Relaxed structures from a DFT study of one P atom on free-standing monolayer h-BN with a six-atom hole (one ring) whose 6 rim atoms each carry one H

They can include metastable forms, forms that only their symmetry keeps from distorting, and reference structures, such as a clean host or a free molecule. Many lattices were held, and may come from another functional. Learned potentials proposed many of the starting structures, and made any amorphous part.

A sheet (33 B, 6 H, 33 N and 1 P atoms, net moment 1 μB), relaxed in r2SCAN+rVV10:
73
Lattice="14.9898 0 0 -7.4949 12.9816 0 0 0 14" pbc="T T F"
H 13.49 0.856 5.741
H -0.002 1.938 5.733
N -0.004 2.945 5.747
N 8.736 0.724 5.848
N 11.234 0.727 5.828
B 9.979 1.449 5.833
B 12.458 1.46 5.777
N 9.983 2.89 5.836
N 12.477 2.885 5.765
B -1.255 3.614 5.762
B 1.246 3.611 5.818
B 11.229 3.615 5.815
N -1.258 5.055 5.793
N 1.248 5.054 5.834
N 11.232 5.054 5.849
B -2.506 5.774 5.835
B -0.006 5.771 5.817
N -0.005 7.213 5.834
B 1.239 12.263 5.849
N 6.243 0.724 5.907
B 4.997 1.445 5.938
B 7.488 1.446 5.881
B 2.521 1.455 5.947
N 2.5 2.881 5.88
N 4.994 2.888 5.924
N 7.489 2.889 5.905
B 3.747 3.607 5.907
B 6.242 3.609 5.937
B 8.735 3.613 5.894
N 3.744 5.049 5.917
B 2.492 5.769 5.889
B 9.986 5.778 5.935
N -2.503 7.212 5.872
N 2.492 7.211 5.911
B -1.255 7.934 5.855
B 1.24 7.933 5.866
N -1.252 9.375 5.87
N 1.24 9.374 5.857
B -2.501 10.095 5.944
B -0.009 10.097 5.854
B 2.481 10.097 5.903
N -0.005 11.54 5.853
N 2.487 11.54 5.871
B -1.254 12.261 5.898
B 3.733 12.262 5.905
N 3.746 0.728 5.992
H 1.486 0.855 5.961
N 6.241 5.051 5.991
N 8.736 5.054 5.953
B 4.99 5.762 5.987
B 7.491 5.772 6.035
N 9.988 7.215 6.009
B -3.749 7.933 5.965
B 3.732 7.926 5.998
N -3.739 9.367 6.015
N 3.725 9.366 6
N -2.493 11.539 5.955
N 4.937 11.507 6.043
N 4.987 7.208 6.057
B 4.94 10.103 6.144
H 5.818 11.991 6.114
B -3.744 12.255 6.057
N 7.488 7.214 6.167
B 6.232 7.892 6.215
B 8.752 7.95 6.169
B -4.986 10.083 6.186
N -4.932 11.506 6.223
N 8.766 9.368 6.309
H 7.485 11.288 6.339
H -5.804 12.001 6.319
N 6.205 9.366 6.422
B 7.538 10.125 6.636
P 6.507 9.67 8.267

A sheet (33 B, 6 H, 33 N and 1 P atoms, net moment 1 μB), relaxed in r2SCAN+rVV10:
73
Lattice="14.9898 0 0 -7.4949 12.9816 0 0 0 14" pbc="T T F"
H 1.496 0.871 5.683
N 3.752 0.735 5.794
B 2.53 1.468 5.75
B 5.003 1.454 5.844
H 0.009 1.946 5.752
N 2.508 2.893 5.787
N 0.002 2.952 5.769
B -1.246 3.619 5.828
B 1.253 3.623 5.796
N -1.252 5.059 5.843
N -4.947 11.514 5.843
B -3.742 12.263 5.822
N 6.248 0.729 5.88
B 7.492 1.451 5.912
N 5 2.894 5.867
N 7.495 2.892 5.903
N 9.99 2.892 5.905
N 12.486 2.884 5.878
B 3.755 3.621 5.859
B 6.247 3.617 5.908
B 8.74 3.616 5.904
B 11.237 3.616 5.882
N 1.254 5.063 5.85
N 3.751 5.058 5.931
N 8.743 5.055 5.91
N 11.241 5.053 5.866
B -2.498 5.778 5.86
B 0.002 5.779 5.861
B 2.501 5.781 5.923
B 9.992 5.776 5.892
N -2.497 7.217 5.869
N 0.001 7.22 5.897
N 9.993 7.215 5.902
B -3.746 7.937 5.884
B -1.247 7.939 5.886
N -3.743 9.375 5.88
N -1.246 9.381 5.892
B -4.994 10.097 5.905
B -2.496 10.101 5.87
B 0.002 10.1 5.947
N -2.49 11.545 5.85
N 0.001 11.546 5.948
H -5.818 12.017 5.853
B -1.247 12.266 5.887
N 8.741 0.728 5.966
N 11.236 0.735 6.031
H 13.501 0.862 6.013
B 9.978 1.458 5.961
B 12.467 1.467 5.979
N 6.246 5.056 5.96
B 4.997 5.78 6.007
B 7.494 5.776 5.96
N 2.497 7.217 5.997
N 7.496 7.215 6.012
B 1.25 7.938 5.968
B 8.744 7.934 5.97
N 1.249 9.381 6.009
N 8.74 9.377 5.997
B 1.241 12.267 6.019
N 4.996 7.213 6.129
B 3.741 7.938 6.137
B 6.248 7.932 6.14
B 2.5 10.084 6.154
B 7.496 10.06 6.186
N 2.49 11.547 6.154
H 5.804 12.041 6.178
B 3.699 12.294 6.208
N 3.726 9.362 6.275
N 6.263 9.366 6.276
H 7.504 11.259 6.284
N 4.958 11.564 6.479
B 4.989 10.042 6.623
P 5.077 11.19 8.317

A sheet (33 B, 6 H, 33 N and 1 P atoms, net moment 1 μB), relaxed in r2SCAN+rVV10:
73
Lattice="14.9898 0 0 -7.4949 12.9816 0 0 0 14" pbc="T T F"
H 13.305 1.058 5.805
H 5.578 11.902 6.044
N 11.184 0.715 6.644
B 3.644 12.302 6.749
B 12.574 1.343 6.752
B 9.971 1.449 6.818
H 7.522 11.253 6.785
N 8.72 0.72 6.881
N 2.462 11.531 6.861
N 5.005 11.627 6.853
B 1.214 12.265 6.908
B 7.484 1.446 6.997
N 7.495 2.887 7.043
N 9.993 2.879 6.958
B 8.754 3.601 7.04
N 6.256 9.395 7.045
B 2.489 10.103 7.024
B 5.015 10.107 7.032
B 7.522 10.073 6.976
N -0.015 11.535 7.016
N 6.24 0.722 7.069
B 5.002 1.448 7.15
H 0.008 1.923 7.136
N 12.513 2.829 7.068
B 6.253 3.61 7.123
B 11.276 3.558 7.063
N 8.75 5.044 7.118
N 11.257 5.018 7.149
B 10.012 5.746 7.146
B 7.506 5.766 7.141
N 7.501 7.215 7.143
B 6.256 7.934 7.131
B 8.759 7.918 7.143
N -1.244 9.369 7.144
N 1.254 9.377 7.103
N 3.768 9.411 7.1
N 8.749 9.367 7.102
B -0.005 10.094 7.085
N -2.495 11.535 7.142
B -1.258 12.26 7.075
N 3.753 0.728 7.215
N 0.01 2.93 7.185
N 2.515 2.886 7.244
N 5.004 2.89 7.165
B -1.257 3.582 7.155
B 1.252 3.607 7.23
B 3.759 3.614 7.21
N -1.245 5.039 7.206
N 1.262 5.056 7.238
N 3.759 5.059 7.212
N 6.252 5.055 7.153
B -2.491 5.75 7.186
B 0.001 5.76 7.222
B 2.506 5.777 7.224
B 5.006 5.775 7.186
N -2.491 7.2 7.189
N 0.008 7.21 7.204
N 2.513 7.228 7.2
N 5.006 7.227 7.176
N 10.003 7.196 7.167
B -3.736 7.919 7.171
B -1.245 7.924 7.182
B 1.252 7.933 7.176
B 3.759 7.948 7.167
N -3.738 9.361 7.161
B -4.98 10.09 7.157
B -2.494 10.09 7.15
N -4.944 11.505 7.22
B -3.742 12.257 7.198
H 1.498 0.863 7.344
B 2.531 1.461 7.271
H -5.815 12.008 7.254
P 5.667 12.838 8.195

A sheet (33 B, 6 H, 33 N and 1 P atoms, net moment 3 μB), relaxed in r2SCAN+rVV10:
73
Lattice="14.9898 0 0 -7.4949 12.9816 0 0 0 14" pbc="T T F"
H 1.495 0.864 5.632
H 13.492 0.864 5.64
H 7.493 11.253 5.63
B 2.528 1.461 5.738
B 12.459 1.46 5.739
B 7.493 10.062 5.734
N 3.75 0.728 5.792
N 11.237 0.728 5.795
B 5.002 1.446 5.843
B 9.985 1.446 5.842
H -0.001 1.94 5.759
N -0.001 2.946 5.781
N 2.505 2.885 5.795
N 12.482 2.885 5.789
B -1.252 3.614 5.799
B 1.249 3.614 5.803
B 3.752 3.611 5.845
B 11.235 3.611 5.836
N -1.254 5.056 5.834
N 1.251 5.056 5.841
B -0.001 5.772 5.849
B -3.747 7.931 5.849
B 6.244 7.926 5.841
B 8.743 7.926 5.834
N -3.745 9.369 5.832
N 3.742 9.369 5.844
N 6.248 9.369 5.792
N 8.739 9.369 5.785
B -4.992 10.092 5.794
B -2.498 10.096 5.847
B 4.989 10.092 5.803
N -4.946 11.509 5.775
N -2.492 11.539 5.837
N 2.489 11.539 5.844
N 4.943 11.509 5.783
H -5.817 12.012 5.751
H 5.814 12.012 5.758
B -3.741 12.258 5.798
B 3.739 12.258 5.804
N 6.247 0.723 5.867
N 8.74 0.723 5.867
B 7.493 1.444 5.876
N 4.998 2.887 5.859
N 7.494 2.886 5.883
N 9.989 2.887 5.854
B 6.247 3.608 5.879
B 8.74 3.608 5.875
N 3.748 5.05 5.869
N 6.245 5.048 5.884
N 8.742 5.048 5.876
N 11.239 5.05 5.856
B -2.501 5.772 5.851
B 2.498 5.772 5.862
B 4.996 5.769 5.877
B 7.494 5.767 5.875
B 9.991 5.769 5.865
N -2.499 7.212 5.861
N -0.001 7.214 5.87
N 2.497 7.213 5.874
N 4.995 7.21 5.868
N 7.494 7.209 5.853
N 9.992 7.21 5.854
B -1.25 7.934 5.867
B 1.247 7.934 5.874
B 3.744 7.931 5.863
N -1.249 9.375 5.869
N 1.247 9.375 5.875
B -0.001 10.096 5.873
B 2.495 10.096 5.855
N -0.001 11.539 5.872
B -1.248 12.26 5.86
B 1.245 12.26 5.862
P 7.488 12.969 8.37

A sheet (33 B, 6 H, 33 N and 1 P atoms, net moment 1 μB), relaxed in r2SCAN+rVV10:
73
Lattice="14.9898 0 0 -7.4949 12.9816 0 0 0 14" pbc="T T F"
H 0.003 1.981 5.53
H 1.488 0.875 5.648
N 0 2.983 5.623
B 2.522 1.474 5.724
N 2.503 2.903 5.741
N 12.48 2.905 5.744
B -1.253 3.641 5.733
B 1.252 3.643 5.741
N 3.741 0.734 5.803
N 6.244 0.731 5.841
H 13.492 0.868 5.773
B 4.997 1.455 5.824
B 7.491 1.454 5.845
B 9.981 1.463 5.843
B 12.46 1.477 5.796
N 9.986 2.904 5.818
B 11.231 3.632 5.82
N 8.74 0.732 5.857
N 11.235 0.746 5.89
N 4.995 2.897 5.853
N 7.491 2.897 5.871
B 3.75 3.625 5.854
B 6.243 3.617 5.941
B 8.737 3.622 5.885
N -1.255 5.079 5.855
N 1.257 5.081 5.889
N 11.233 5.072 5.912
B -2.504 5.791 5.935
B 0.001 5.793 5.921
N -2.496 11.548 5.929
N -0.001 11.549 5.938
B -3.749 12.264 5.912
B -1.25 12.269 5.89
B 1.245 12.269 5.941
N 3.745 5.061 5.992
N 8.741 5.059 6.001
B 2.502 5.794 6.035
B 9.985 5.788 6.042
N -2.504 7.228 6.024
N 0.005 7.231 6.018
B -1.249 7.948 6.02
N -1.247 9.388 6.014
B -2.5 10.107 6.017
B 0.004 10.108 6.017
N 6.242 5.047 6.128
B -3.755 7.942 6.127
B 1.256 7.947 6.123
N -3.747 9.381 6.129
N 1.255 9.39 6.126
N -4.95 11.513 6.051
N 2.49 11.551 6.079
H -5.816 12.025 6.092
B 3.722 12.296 6.121
B 4.983 5.759 6.212
B 7.501 5.758 6.209
N 2.511 7.231 6.209
N 9.978 7.226 6.205
B -4.99 10.104 6.234
B 2.5 10.11 6.244
B 3.752 7.932 6.487
B 8.736 7.923 6.485
N 4.9 11.584 6.484
N 4.974 7.16 6.575
N 7.509 7.162 6.558
N 3.736 9.393 6.559
N 8.756 9.389 6.571
H 7.6 11.361 6.695
H 5.735 12.122 6.657
B 4.879 10.222 6.874
B 7.659 10.197 6.976
B 6.242 7.563 7.163
P 6.256 9.801 8.189
N 6.296 8.147 8.47

A sheet (33 B, 6 H, 33 N and 1 P atoms, net moment 1 μB), relaxed in r2SCAN+rVV10:
73
Lattice="14.9898 0 0 -7.4949 12.9816 0 0 0 14" pbc="T T F"
N 11.254 5.059 5.429
N -2.479 7.225 5.444
N -1.238 9.392 5.441
N -0.003 11.559 5.444
N 6.242 0.746 5.478
N 8.734 0.747 5.5
B 7.488 1.47 5.469
N 7.49 2.915 5.485
N 9.993 2.905 5.471
B 8.743 3.628 5.455
B 11.246 3.62 5.502
N 8.748 5.067 5.467
B -2.484 5.784 5.47
B 10.004 5.78 5.451
N 10.01 7.218 5.519
B -3.729 7.941 5.5
B -1.229 7.95 5.483
B -2.49 10.111 5.487
B 0.006 10.115 5.491
N -2.497 11.557 5.503
B -1.253 12.281 5.456
B 5.001 1.47 5.581
B 9.976 1.471 5.591
N 5.002 2.914 5.647
N 12.49 2.891 5.637
B -1.242 3.627 5.627
B 6.247 3.64 5.616
N -1.237 5.07 5.555
B 0.016 5.793 5.622
N 0.023 7.235 5.586
N -3.731 9.379 5.565
N 1.251 9.398 5.649
B 1.236 12.283 5.553
N 3.75 0.746 5.651
H 1.498 0.889 5.744
B 2.533 1.487 5.711
H 0.018 1.962 5.707
N 2.518 2.915 5.729
N 0.012 2.969 5.686
B 1.263 3.644 5.715
B 3.765 3.647 5.743
N 1.272 5.088 5.72
B 7.509 5.78 5.67
B 1.268 7.958 5.725
B -3.745 12.27 5.658
N 6.251 5.08 5.752
B 2.517 5.811 5.841
B 8.784 7.913 5.818
B -4.961 10.086 5.834
N -4.934 11.507 5.845
N 2.461 11.569 5.806
N 11.207 0.764 5.867
B 12.446 1.479 5.875
N 3.768 5.089 5.861
N 7.531 7.199 5.886
N 2.524 7.254 5.925
B 2.459 10.127 5.932
B 5.014 5.813 5.958
H -5.799 11.996 6.01
H 13.455 0.867 6.088
N 8.819 9.329 6.109
B 3.748 7.977 6.247
B 3.631 12.331 6.173
N 5.026 7.243 6.283
N 3.636 9.423 6.419
B 6.357 7.831 6.45
B 7.776 9.833 6.943
N 4.614 11.645 6.946
N 6.637 9.014 7.232
B 4.512 10.254 7.215
H 7.854 10.92 7.439
H 5.313 12.184 7.434
P 5.603 9.471 8.571

A sheet (33 B, 6 H, 33 N and 1 P atoms, net moment 1 μB), relaxed in r2SCAN+rVV10:
73
Lattice="14.9898 0 0 -7.4949 12.9816 0 0 0 14" pbc="T T F"
H -5.827 12.017 5.827
H 1.474 0.88 5.852
H 7.471 11.263 5.855
N -4.956 11.515 5.88
N 3.734 0.738 5.974
B 2.509 1.471 5.972
B 8.728 7.933 6.045
N -3.76 9.376 6.034
N 8.722 9.376 5.964
B -5.006 10.098 5.951
B 7.475 10.071 5.959
N -2.506 11.548 6.034
B -3.755 12.266 5.954
N 6.233 0.732 6.096
B 4.987 1.455 6.054
N 2.482 2.893 6.094
N 4.98 2.896 6.088
B 3.733 3.619 6.112
B 6.23 3.616 6.121
N 6.228 5.057 6.123
B 4.979 5.779 6.138
B 7.477 5.776 6.116
N 4.978 7.22 6.143
N 7.476 7.218 6.076
N 9.977 7.215 6.093
B -3.763 7.938 6.102
B 6.226 7.937 6.095
N -1.266 9.384 6.144
N 6.229 9.384 6.07
B -2.513 10.104 6.068
B -1.263 12.269 6.102
N 8.728 0.732 6.238
B 7.48 1.452 6.162
N 7.478 2.895 6.157
B 1.227 3.62 6.206
B 8.725 3.616 6.208
N 1.232 5.062 6.231
N 3.73 5.059 6.153
N 8.726 5.056 6.154
N 11.224 5.055 6.244
B 2.48 5.78 6.192
B 9.976 5.775 6.162
N -2.517 7.22 6.183
N -0.019 7.222 6.225
N 2.48 7.221 6.202
B -1.267 7.942 6.187
B 1.23 7.943 6.213
B 3.728 7.942 6.183
N 1.23 9.385 6.217
N 3.727 9.382 6.212
B -0.018 10.106 6.182
B 2.479 10.107 6.247
B 4.973 10.107 6.177
N -0.018 11.549 6.178
H 5.798 12.028 6.234
H -0.021 1.945 6.283
N 9.971 2.896 6.32
N -0.026 2.952 6.304
N -1.273 5.064 6.329
B -2.518 5.782 6.261
B -0.02 5.78 6.263
N 4.923 11.528 6.264
N 2.472 11.55 6.311
B 1.227 12.27 6.251
B 9.97 1.455 6.353
B -1.275 3.623 6.421
B 11.219 3.617 6.361
B 3.718 12.272 6.395
N 11.216 0.738 6.543
N 12.462 2.897 6.559
B 12.395 1.494 6.888
H 14.642 0.182 7.289
P 13.678 0.74 8.173
